Simulation summary

formula; case; theory; remark; result
Ru3(CO)10(NO)2(s); molecular solid, space group: P21/c, formula units per primitive cell: 4; rev-vdW-DF2; the crystal wasn't fully relaxed; "mean Ru-C bond length 1.931 Å; mean Ru-N bond length 2.056 Å; mean Ru-Ru bond length 2.913 Å; mean bridged Ru-Ru distance 3.193 Å; intermolecular d_min(O···C) 2.98 Å; intermolecular d_min(O···N) 3.06 Å"
solid Ru(C11H18)(cod) (C11H18 has SMILES C=C(CC(C)=C([CH2-])C)[C-](C)C); molecular solid, space group: P21/c, formula units per primitive cell: 4; rev-vdW-DF2; -; "mean Ru-C bond length 2.244 Å; intermolecular d_min(C···H) 2.64 Å; intermolecular d_min(H···H) 2.10 Å; intermolecular d_min(C···C) 3.30 Å"